antiperovskite Sc3InN by a learned potential, Reuss's bound at 300 K, on a structure that the potential relaxed and DFT didn't => K_R (300 K, MLIP) 113.6 GPa
cubic CsSnCl3 by r2SCAN+rVV10 => G 12 GPa, elastic modulus 31 GPa
Mg6TiO8 in Fm-3m by r²SCAN => net magnetization 0.00 μB/atom
Y2Se3 in Fddd by HSE06 => calculated bandgap 2.15 eV
lead lanthanum bromide (PbLa2Br2) in R-3m, treated as non-magnetic by r2SCAN+rVV10 => mass density 5.46 g/cm3, energy of cohesion 4.47 eV/atom
PbPo (100) in Fm-3m by r2SCAN+rVV10 => E_surf 0.33 J/m2
gallium oxide (GaO) in Imm2 by r²SCAN => formation energy from the elements -1.73 eV/atom
magnesium molybdenum oxide (Mg4Mo2O9) in C2/c by r2SCAN+U => mass density 4.51 g/cm3, energy relative to the most stable decomposition products 41 meV per atom
yttrium manganese iron oxide (Y2MnFeO6) in P21/c by r2SCAN+U => net magnetization 0.00 μB/atom
L12 Ni3Ge in Pm-3m by r2SCAN, quasi-harmonic to first order => average linear CTE at room temperature (r2SCAN) 12.3 ppm/K, r2SCAN average linear TEC in the range 300–1000 K 13.0 ppm/K, average Grüneisen parameter at room temperature (r2SCAN) 2.19, r2SCAN thermal pressure coefficient at room temperature 7.71 MPa/K
lanthanum zinc arsenide (LaZn3As3) in Pnma by r2SCAN+rVV10 => mass density 6.31 g/cm3, energy relative to the most stable decomposition products -48 meV per atom, energy of cohesion 3.35 eV/atom
calcium niobium oxide (CaNbO4) in P-1 by r²SCAN => mass density 3.86 g/cm3, energy relative to the most stable decomposition products 67 meV per atom, energy of cohesion 6.16 eV/atom
GaAsSe in Pnma by HSE06, with r2SCAN's spin-orbit correction => calculated band gap E_g in the photovoltaic cell 1.80 eV
rubidium iridium sulfide (RbIrS2) in R-3m, (10-17) face by r²SCAN => E_surf 0.57 J/m2
BiCuOS (103) in P4/nmm by r²SCAN (remark: may be polar) => E_surf 0.63 J/m2
SrSm3Mn4O12 in Pm by r²SCAN => G 81 GPa, elastic modulus 211 GPa
cadmium manganese sulfide (CdMnS2) in P3m1 by r²SCAN => G 17 GPa, elastic modulus 47 GPa
titanium gallium antimonide (Ti10Ga3Sb3) in Fmm2, (113) face by r²SCAN => E_surf 1.73 J/m2
orthorhombic MgGeN2 by derived from r2SCAN and from AFQMC on cohesion (with the RPA's size correction) => E_coh/V (AFQMC) 0.390 eV/Å³
thorium molybdenum carbide (ThMoC2) in Pnma by derived from the RPA on the volume (on r2SCAN's orbitals) => RPA partial density of Th 6.82 g/cm3
gadolinium copper oxide (Gd3CuO6) in R-3 by r2SCAN+U+rVV10 (remark: the magnetic order is undecided) => net magnetization 1.90 μB/atom
Ni3B in Pnma by r²SCAN => formation energy from the elements -0.24 eV/atom [lab value: formation enthalpy = -88.9 kJ/mol (orthorhombic, 298 K)]
Rb3BP2 in C2/c by r²SCAN => formation energy from the elements -0.54 eV/atom
C2H7B7P2ICl (10-1) in P21/c by r²SCAN => E_surf 0.03 J/m2